With DFT-PBEsol, we obtain for Al3 Co1 Cu1 (#156) (+2% biaxial strain in the (11-20) plane, other dimensions held) a density of states within about 0.2 eV of the Fermi level of 0.285 states/eV per atom and a mean in-plane stress, positive in tension of 5.934 GPa.